Computed values

Task: estimate the DFT (LDA) result for Ni in Im-3m.
Answer: magnetic moment 0.00 μ_B/atom
As measured, Ni (bcc, Im-3m) has a saturation moment per atom of 0.52 μB (film under 3.5 nm thick on GaAs(001)).

Task: estimate the DFT-PBE result for Co3Rh in Pmm2, no. 25.
Answer: magnetic moment 1.42 μ_B/atom

Task: estimate the vdW-DF-C09 result for NiPtCo2 in Cmmm, no. 65.
Answer: magnetic moment 1.09 μ_B/atom

Task: estimate the DFT (LDA) result for Ti3Co3Ge2Si in P-62m.
Answer: magnetic moment 0.04 μ_B/atom

Task: estimate the DFT-r2SCAN result for Tl2MnSr2O6 in I4/mmm, no. 139.
Answer: magnetic moment 0.00 μ_B/atom

Q: What does PBE+U give for Co2NF in R3m, no. 160?
A: The magnetic moment is 0.76 μ_B/atom.

Q: What does DFT-PBEsol give for AlVO3 in R-3, no. 148?
A: The magnetic moment is 0.40 μ_B/atom.

Task: estimate the DFT-PBE result for MnNi3O4 in P2/m.
Answer: magnetic moment 0.00 μ_B/atom

Task: estimate the DFT-PBE result for NbTi2SnO8 in Imm2.
Answer: magnetic moment 0.02 μ_B/atom

Q: What does DFT-PBE give for NiMnCoFe in Pmmm, no. 47?
A: The magnetic moment is 1.05 μ_B/atom.
Measurements on NiMnCoFe (fcc, Fm-3m) find a saturation moment per atom of 0.19 μB (as-cast, not at 0 K).

Task: estimate the DFT-r2SCAN result for Ba2SbVO6 in I4/mmm, no. 139.
Answer: magnetic moment 0.00 μ_B/atom

Q: What does WC give for Co5Ni in P2/m (-0.75% biaxial strain in the (001) plane)?
A: The magnetic moment is 1.45 μ_B/atom.

Task: estimate the vdW-DF-C09 result for La2RuBiO6 in R3, no. 146 (at 10 GPa).
Answer: magnetic moment 0.10 μ_B/atom

Task: estimate the DFT-PBE result for Zn2CoTi in Fm-3m, no. 225 (on the lattice of TiPdZn2).
Answer: magnetic moment 0.00 μ_B/atom

Task: estimate the DFT-PBE result for CoFe4Mn3 in C2/m, no. 12 (remark: doubtful).
Answer: magnetic moment 1.70 μ_B/atom

Task: estimate the DFT-PBE result for Ni4S5F3 in Imm2, no. 44.
Answer: magnetic moment 0.25 μ_B/atom